DFT results

optB88-vdW on rev-vdW-DF2 geometries gives an ordered monolayer of the carboxylic acid C12H24O3 (R-COOH → RCOO* + ½ H2, R = 11-hydroxyundecyl) on clean W(110) (4.04 molecules/nm², 2 per cell) (remark: not checked against measurements; noisy by about 0.05 eV) a work function of the bare surface of 5.06 eV.

optB88-vdW on rev-vdW-DF2 geometries predicts that an ordered monolayer of the phosphonic acid C11H23O3P (R-PO(OH)2 → RPO3H* + ½ H2, R = undec-10-enyl) on clean Cu(111) (4.55 molecules/nm², 1 per cell) (remark: not checked against measurements; noisy by about 0.05 eV) has a work function of the bare surface of 5.06 eV.

BEEF-vdW on rev-vdW-DF2 geometries predicts that an ordered monolayer of the carboxylic acid C11H5F17O2 (R-COOH → RCOO* + ½ H2, R = 1H,1H,2H,2H-perfluorodecyl) on clean Mo(110) (2.38 molecules/nm², 1 per cell) (remark: not checked against measurements) has a work function of the bare surface of 4.79 eV.

optB88-vdW on rev-vdW-DF2 geometries gives an ordered monolayer of the phosphonic acid C11H25O4P (R-PO(OH)2 → RPO3H* + ½ H2, R = 11-hydroxyundecyl) on bare Co(0001) (4.76 molecules per nm², 1 per cell) (remark: not checked against measurements; noisy by about 0.05 eV) a work function of the bare surface of 5.24 eV.

optB88-vdW on rev-vdW-DF2 geometries predicts that an ordered monolayer of the phosphonic acid C11H26NO3P (R-PO(OH)2 → RPO3H* + ½ H2, R = 11-aminoundecyl) on bare Ru(0001) (4.54 molecules per nm², 2 per cell) (remark: not checked against measurements; noisy by about 0.05 eV) has a work function of the bare surface of 5.32 eV.

BEEF-vdW on rev-vdW-DF2 geometries gives an ordered monolayer of the thiol C11H24S (R-SH → RS* + ½ H2, R = undecyl) on clean Ag(111) (4.63 molecules/nm², 1 per cell) (remark: not checked against measurements) a work function of the bare surface of 4.65 eV.